First-principles data

Compound; Space group; Case; Theory; Remark; Result
InP; F-43m; ordered B-for-In substitution (1 per 8 In sites), In7BP8 (F-43m), uncharged cell, stretched in the [111] direction with all other strains free to relax; HSE06 on r2SCAN geometries; "not checked against measurements; a rough estimate, from a coarse k-mesh; the structure may change to another form before the highest stress; earlier instabilities weren't tested"; estimated ideal tensile strength σ_ideal at the r2SCAN peak-stress strain 10.8 GPa
ZrN; Fm-3m; [100] tensile test under a steady hydrostatic tensile preload of 2 GPa, otherwise free to deform, stress and strain zeroed after preloading; r2SCAN; "not checked against measurements; in r2SCAN an instability sets in before the peak"; "ideal strength in tension (first peak of the true stress vs. strain curve) 28.5 GPa; nominal tensile strain at the stress maximum 12.5 %"
RuSi; Pm-3m; [111] tensile test under a steady hydrostatic tensile preload of 2 GPa, otherwise free to deform, stress and strain zeroed after preloading; RPBE; "not checked against measurements; in r2SCAN an instability sets in before the peak"; "ideal strength in tension (first peak of the true stress vs. strain curve) 17.5 GPa; nominal tensile strain at the stress maximum 30 %"
Nb; Im-3m; under uniaxial tension along [111], all other stress components relaxed; RPBE; "the same calculation in r2SCAN missed its lab check; in r2SCAN an instability sets in before the peak"; ideal strength in tension (first peak of the true stress vs. strain curve) 26.0 GPa